Calculated properties

one N2 molecule on freestanding O-doped porous graphene (pore of one missing six-atom ring, 6 substitutional O atoms at the rim) by RPBE-D3(0) on r2SCAN+rVV10 geometries (remark: r2SCAN+rVV10 missed its lab check on the few such cases measured; partly strain, at r2SCAN+rVV10's lattice constant) => transition-state energy E_TS for crossing the membrane, relative to the free gas 0.239 eV, permeation barrier height E(TS) − E(physisorbed) 0.367 eV
individual CO2 molecule on an unsupported, one-atom-thick h-BN membrane perforated by removing one six-atom ring, with each of the 6 rim atoms bonded to one hydrogen atom by RPBE-D3(0) on r2SCAN+rVV10 geometries (remark: r2SCAN+rVV10 missed its lab check on the few such cases measured; bonds of the sheet break open; the molecule pulls one of the sheet's atoms from its place; one such state, which may not be the lowest) => energy relative to the free gas (chemisorbed) -0.45 eV